DFT results

Q: What does G0W0@r2SCAN + r2SCAN relaxation energies give for iridium on the silicon site in alpha-Si3N4 (P31c, no. 159) (on the 6c site with 4 N neighbours at a mean 1.74 Å) (remark: spin-orbit coupling matters here, and is left out; less sure for a partly filled d or f shell; the host's gap may be too narrow; not converged with the cell's size; not checked against measurements)?
A: The (+/0) charge transition level above the VBM is 2.43 eV and the (0/-) charge transition level above the VBM is 3.60 eV.

Task: estimate the DFT-r2SCAN result for nitrogen on the oxygen site in hafnon (HfSiO4) (in its lowest form at each charge) (remark: not checked against measurements).
Answer: (0/-) charge transition level above the VBM 1.80 eV, pressure coefficient of the energy separation from the VBM up to the (0/-1) level 4 meV/GPa and pressure coefficient of the depth of the (0/-1) charge transition level below the conduction band edge 20 meV/GPa

Q: What does DFT-HSE06 give for rhenium on the hafnium site in baddeleyite-type HfO2 (remark: spin-orbit coupling matters here, and is left out; less sure for a partly filled d or f shell; the host's gap may be too narrow)?
A: The (0/-) charge transition level above the VBM is 4.65 eV, the (0/-) charge transition level below the CBM is 1.03 eV, the (-/3-) charge transition level above the VBM is 5.08 eV and the (-/3-) charge transition level below the CBM is 0.60 eV.

Q: What does DFT-HSE06 give for O interstitial in an amorphous In-Ga mixed oxide (In:Ga = 1:2 by moles of metal) (at a site where it rests at charge 0 as a peroxide ion, with O bonded to Ga at 1.90 Å, Ga at 1.97 Å, and O bonded to In at 2.15 Å, In at 2.26 Å) (remark: a learned potential made the glass; not checked against measurements, and a related check on crystals missed; one site in one model)?
A: The (0/2-) charge transition level above the VBM is 1.71 eV.

Task: estimate the DFT-HSE06 result for silicon on the selenium site in gamma-InSe (R3m, no. 160) (on the 3a site with 3 In neighbours at a mean 2.65 Å) (remark: a less sure level).
Answer: (0/-) charge transition level above the VBM 0.58 eV and (0/-) charge transition level below the CBM 0.58 eV

Task: estimate the DD-PBE0 on r2SCAN geometries result for an extra Be atom in amorphous Al2O3 (mean over cells' lowest sites) (remark: not checked against measurements; a learned potential made the glass; a charge between them is left out, as it didn't stay on the guest).
Answer: (2+/0) charge transition level above the VBM 5.60 eV

Task: estimate the DFT-HSE06 result for O interstitial in amorphous In-Ga-Zn-O (In:Ga:Zn = 2:1:1) (at a site where it rests at charge 0 as a peroxide ion, with O bonded to In at 2.19 Å, In at 2.19 Å, and O bonded to Zn at 1.94 Å, Zn at 2.04 Å) (remark: a learned potential made the glass; not checked against measurements, and a related check on crystals missed; one site in one model).
Answer: (0/2-) charge transition level above the VBM 1.43 eV

Task: estimate the DFT-r2SCAN result for interstitial H next to interstitial H in θ-Al2O3 (C2/m) (in its lowest form at each charge) (remark: the pair may not be bound; not checked against measurements).
Answer: (2+/0) charge transition level above the VBM 2.54 eV, pressure coefficient of the energy separation from the VBM up to the (+2/0) level 2 meV/GPa and pressure coefficient of the depth of the (+2/0) charge transition level below the conduction band edge 43 meV/GPa

Task: estimate the r2SCAN+rVV10 with spin–orbit coupling result for Cl_Zr in freestanding 1L ZrNCl (β phase) (remark: the same atoms are lower as another defect; such values missed their lab check).
Answer: (-/2-) charge transition level above the VBM 2.35 eV, (-/2-) charge transition level below the CBM -0.16 eV and vacuum-aligned ε(-1/-2) -4.59 eV

Q: What does DFT-HSE06 give for tungsten on the boron site in h-BN (P6_3/mmc, no. 194) (remark: spin-orbit coupling matters here, and is left out; less sure for a partly filled d or f shell; a charge may not be stable; the host's gap may be too narrow)?
A: The (-/2-) charge transition level above the VBM is 5.46 eV and the (-/2-) charge transition level below the CBM is 0.06 eV.

Task: estimate the DFT-HSE06 result for O interstitial in amorphous In-Ga-Zn-O (In:Ga:Zn = 1:1:2) (at a site where it rests at charge 0 as a peroxide ion, with O bonded to Ga at 1.90 Å, In at 2.47 Å, and O bonded to Ga at 1.89 Å, Zn at 2.03 Å) (remark: a learned potential made the glass; not checked against measurements, and a related check on crystals missed; one site in one model; includes a lasting rearrangement of the glass).
Answer: (0/2-) charge transition level above the VBM 1.78 eV

Q: What does r2SCAN with HSE06 band edges give for phosphorus on the oxygen site in Pb2ZrTiO6 (R3m, no. 160) (on the 9b site with 1 Zr + 1 Ti + 1 Pb neighbours at a mean 2.19 Å) (remark: the host's gap is unsure; this method missed its lab check)?
A: The (3+/-) charge transition level above the VBM is 2.30 eV and the (3+/-) charge transition level below the CBM is 1.58 eV.

Task: estimate the DFT-HSE06 result for K on W's site in 2H-WSe2 (P63/mmc) (remark: not converged with the cell's size).
Answer: (0/-) charge transition level above the VBM 0.48 eV and (0/-) charge transition level below the CBM 1.03 eV

Task: estimate the G0W0@r2SCAN + r2SCAN relaxation energies result for zirconium on the carbon site in 4H-SiC (on the 2a site with 4 Si neighbours at a mean 1.89 Å) (remark: less sure for a partly filled d or f shell; an unsure finite-size correction; the host's gap may be too narrow; not converged with the cell's size; not checked against measurements).
Answer: (3+/2+) charge transition level above the VBM 0.99 eV

Q: What does DFT-HSE06 give for iridium on the germanium site in alpha-GeTe (remark: spin-orbit coupling matters here, and is left out; less sure for a partly filled d or f shell; this method missed its lab check)?
A: The (+/3-) charge transition level above the VBM is 0.33 eV and the (+/3-) charge transition level below the CBM is 0.40 eV.

Task: estimate the DFT-HSE06 result for interstitial Au in wurtzite GaN (P63mc) (in its lowest form at each charge) (remark: not checked against measurements).
Answer: (+/0) charge transition level above the VBM 3.18 eV, pressure coefficient of the energy separation from the VBM up to the (+1/0) level 7 meV/GPa and pressure coefficient of the depth of the (+1/0) charge transition level below the conduction band edge 31 meV/GPa

Q: What does r2SCAN with HSE06 band edges give for manganese on the zirconium site in ZrO2 (Pca2_1, no. 29) (remark: less sure for a partly filled d or f shell; the host's gap may be too narrow; this method missed its lab check)?
A: The (0/-) charge transition level above the VBM is 2.29 eV, the (0/-) charge transition level below the CBM is 3.20 eV, the (-/2-) charge transition level above the VBM is 2.99 eV and the (-/2-) charge transition level below the CBM is 2.51 eV.

Task: estimate the HISS result for palladium on the silicon site in zinc-blende Si0.5Ge0.5 (an ordered alloy, net spin 1 μB at charge -1 and 0 μB at charge -2) (remark: the spin is unsure; this method missed its lab check).
Answer: (-/2-) charge transition level above the VBM 1.25 eV and (-/2-) charge transition level below the CBM 0.10 eV

Q: What does G0W0@r2SCAN + r2SCAN relaxation energies give for N on O's site in wurtzite BeO (P63mc) (remark: the host's gap may be too narrow; not converged with the cell's size; not checked against measurements)?
A: The (0/-) charge transition level above the VBM is 3.49 eV.

Task: estimate the DFT-HSE06 result for Cl on S's site beside a vacancy of S across the layer in free-standing monolayer 2H-MoS2 (remark: such values missed their lab check).
Answer: (+/0) charge transition level above the VBM 0.75 eV, (+/0) charge transition level below the CBM 1.47 eV, vacuum-aligned ε(+1/0) -5.63 eV, (0/-) charge transition level above the VBM 1.81 eV, (0/-) charge transition level below the CBM 0.41 eV and vacuum-aligned ε(0/-1) -4.56 eV

Q: What does DFT-HSE06 give for interstitial chlorine in trigonal Te (remark: an unsure finite-size correction; a lower state may be missing; spin-orbit coupling matters here, and is left out; this method missed its lab check)?
A: The (+/-) charge transition level above the VBM is 0.49 eV and the (+/-) charge transition level below the CBM is 0.23 eV.

Q: What does r2SCAN+rVV10 give for single Ni adatom on a freestanding 1T-PtSe2 monolayer (remark: such values missed their lab check)?
A: The (0/-) charge transition level above the VBM is 1.42 eV, the (0/-) charge transition level below the CBM is 0.15 eV and the vacuum-aligned ε(0/-1) is -4.53 eV.

Q: What does dielectric-dependent range-separated hybrid r2SCAN give for Al substitutional at the S site of freestanding single-layer 2H-WS2 (remark: such values missed their lab check)?
A: The (-/2-) charge transition level above the VBM is 2.98 eV, the (-/2-) charge transition level below the CBM is -0.06 eV and the vacuum-aligned ε(-1/-2) is -3.45 eV.

Task: estimate the DFT-HSE06 result for tantalum on the copper site in Cu2O (Pn-3m, no. 224) (remark: spin-orbit coupling matters here, and is left out; less sure for a partly filled d or f shell; a charge may not be stable).
Answer: (3+/+) charge transition level above the VBM 0.25 eV, (3+/+) charge transition level below the CBM 1.78 eV, (+/0) charge transition level above the VBM 1.20 eV, (+/0) charge transition level below the CBM 0.83 eV, (0/-) charge transition level above the VBM 1.43 eV and (0/-) charge transition level below the CBM 0.61 eV